DFT results

Q: What does DFT-HSE06 give for CsAuICl2 (space group No. 139)?
A: The computed electronic band gap is 2.20 eV.

Q: What does DFT-HSE06 give for La2IBr2 (space group No. 12)?
A: The computed smallest direct gap is 0.88 eV.